DFT results

We ran RPBE on Zr diffusion along the Σ3(111)[1-10] symmetric tilt GB in fcc Al (remark: the same calculation in r2SCAN missed its lab check) and found that its segregation energy referenced to the solute's lowest-energy site in bulk Al (negative values favor segregation) is -0.23 eV.